DFT results

We ran HSE12s on SrTcO3 in Imma (remark: doubtful: the cells may be in different spin or electronic states, so their differences needn't come from the stated change) and found that its electronic density of states near the Fermi level (within about 0.4 eV) is 0.355 states/eV per atom.

When CeCoSb₂(101) surface in P4/nmm (d_slab = 7.8 Å) is calculated with r²SCAN+SOC (remark: doubtful: it includes the strain energy of another functional's geometry), the surface energy is 0.84 J/m^2.

We ran HSE on GaAl5As5Sb in P3m1 and found that its theoretical widest band gap in the vicinity of the Fermi level is 1.005 eV and its theoretical HOMO-LUMO energy gap ΔEHL is 1.005 eV.

We ran HSE on RhCoNi2Ag2 in P1 and found that its theoretical electronic band gap is 0.00 eV.

When Ga substituting for Zn (site 3 of 3) in MgCd2Zn3Te6 in Pm (1 in 12) is calculated with r²SCAN, the unit cell dimension a is 7.782 Å, the cell parameter along the b axis is 4.475 Å, the cell length c is 10.98 Å, the average of the 4 shortest interatomic distances from the doping site is 2.811 Å and the relative variation of the volume per atom is 0.862 %.

We ran optB88-vdW on Ga substituting for Al (7-fold site) in SrZn2Al5 in Immm (1 in 20) (remark: doubtful: it includes the strain energy of another functional's geometry) and found that its substitution energy is -0.01 eV.

When ScZr₄Co₅ in P4/mmm is calculated with r²SCAN, the V/N is 16.4 A^3/atom.

When Ti substituting for Sc in Ca2ScPd3As4 in P-4m2 (1 in 4) is calculated with BEEF-vdW, the electronic density of states near the Fermi level (within about 0.4 eV) is 0.365 states/eV per atom.

When Ta₅W₄ in I4/mmm is calculated with GGA-PBEsol, the softest optical mode frequency at q = 0 (negative if unstable) is 103.7 cm⁻¹.

We ran r²SCAN+D3(BJ) on a cesium dopant on a barium site (8-fold site) in tribarium silicate in I4/mcm (1 in every 12 substituted) (remark: doubtful: the moment doesn't fit the electron count, so bands are partly filled on this k-mesh) and found that its theoretical widest band gap in the vicinity of the Fermi level is 3.785 eV and its theoretical HOMO-LUMO energy gap ΔEHL is 0.000 eV.

We ran GGA-PBEsol on a (100) film of YbCuSb2 (about 13 Å thick, with Y for the outermost Yb) and found that its mean nearest-neighbour (NN) spacing is 2.763 Å, its out-of-plane distance between the outermost atoms is 11.26 Å and its separation between a replacement atom and the closest atom in the rest of the thin film is 2.979 Å.

We ran HSE06+D3(BJ) on a chlorine dopant on a selenium site (site 2 of 3) in ZrPt₂S₃Se₃ in P3m1 (1 in every 12 substituted) (remark: doubtful: it includes the strain energy of another functional's geometry) and found that its substitution energy is 1.05 eV.